sapphire (aluminum oxide), B atom occupying an O lattice site by HSE → r_min(B–O), charge state q = +5 1.27 Å
Aurivillius-phase SBT in Cmc21, B atom occupying a Sr lattice site by r²SCAN → r_min(B–O), charge state q = +1 1.37 Å, Δr(B) from the lattice site, q = +1 1.59 Å